r2SCAN+rVV10 with HSE06 band edges gives P6/mmm YCo5(0001) on P63/mmc K3P(0001) (remark: this method failed a lab check: a barrier's change between two metals on one substrate) an electron barrier of 0.448 eV and a hole barrier of 0.425 eV.

r2SCAN+rVV10 with HSE06 band edges gives the Bi(0001)/HfO2(100) (polar orthorhombic hafnia structure) interface an electron barrier of 2.01 eV.

r2SCAN+rVV10 with HSE06 band edges gives Cu(110) (Fm-3m) deposited on GaO2H(100) (Pnma) (remark: this method failed a lab check: a barrier's change between two metals on one substrate) an electron barrier of 0.738 eV and a hole barrier of 4.79 eV.

r2SCAN+rVV10 with HSE06 band edges predicts that P6/mmm NbAu2(11-20) on P-42m AgIn5Se8(001) (remark: this method failed a lab check: a barrier's change between two metals on one substrate) has an electron barrier of 0.395 eV and a hole barrier of 0.786 eV.

r2SCAN+rVV10 with HSE06 band edges predicts that the Cu(111)/SrO-terminated SrTiO3(001) (cubic perovskite structure) interface has an electron barrier of 1.49 eV.

r2SCAN+rVV10 with HSE06 band edges gives P63/mmc Co(0001) on R-3m SnSb2Te4(0001) (remark: this method failed a lab check: a barrier's change between two metals on one substrate) an electron barrier of -0.294 eV and a hole barrier of 0.513 eV.

r2SCAN+rVV10 with HSE06 band edges predicts that Pnnm Pd2B(110) on I-42d SiO2(100) (remark: this method failed a lab check: a barrier's change between two metals on one substrate) has an electron barrier of 3.37 eV and a hole barrier of 4.46 eV.

r2SCAN+rVV10 with HSE06 band edges gives V3Sb(100) (Pm-3n) deposited on GeS(100) (Pnma), coincidence cell 2 (remark: this method failed a lab check: a barrier's change between two metals on one substrate) an electron barrier of 0.977 eV and a hole barrier of 0.711 eV.

r2SCAN+rVV10 with HSE06 band edges predicts that Ta2Ni(110) (I4/mcm) deposited on Na3P(0001) (P63/mmc), coincidence cell 2 (remark: this method failed a lab check: a barrier's change between two metals on one substrate) has an electron barrier of -0.386 eV and a hole barrier of 1.54 eV.

r2SCAN+rVV10 with HSE06 band edges predicts that ScS(100) (Fm-3m) deposited on CeO2(110) (Fm-3m) (remark: this method failed a lab check: a barrier's change between two metals on one substrate) has an electron barrier of 0.710 eV and a hole barrier of 2.77 eV.

r2SCAN+rVV10 with HSE06 band edges predicts that Ho(10-10) (P63/mmc) deposited on Dy2O3(110) (Ia-3) (remark: this method failed a lab check: a barrier's change between two metals on one substrate; 4f levels left out) has an electron barrier of 0.986 eV and a hole barrier of 4.51 eV.

r2SCAN+rVV10 with HSE06 band edges gives Fm-3m Au(100) on P4/nmm LaOCl(001) (remark: this method failed a lab check: a barrier's change between two metals on one substrate) an electron barrier of 2.14 eV and a hole barrier of 3.46 eV.

r2SCAN+rVV10 with HSE06 band edges gives Fm-3m Al(100) on P21/c TaON(11-1) (remark: this method failed a lab check: a barrier's change between two metals on one substrate) an electron barrier of 0.365 eV and a hole barrier of 2.71 eV.

r2SCAN+rVV10 with HSE06 band edges gives MgAg(100) (Pm-3m) deposited on ZnP2(001) (P43212) (remark: this method failed a lab check: a barrier's change between two metals on one substrate) an electron barrier of 0.917 eV and a hole barrier of 1.21 eV.

r2SCAN+rVV10 with HSE06 band edges gives CoSi2(110) (Fm-3m) deposited on B6P(10-11) (R-3m) (remark: this method failed a lab check: a barrier's change between two metals on one substrate) an electron barrier of 1.53 eV and a hole barrier of 1.68 eV.

r2SCAN+rVV10 with HSE06 band edges gives Au(111) on SiO2(100) (rutile structure) an electron barrier of 2.90 eV. As measured, Au on SiO2 (amorphous) has a Schottky barrier for electrons of 4.1 eV (film, thermal oxide on (100) Si, internal photoemission).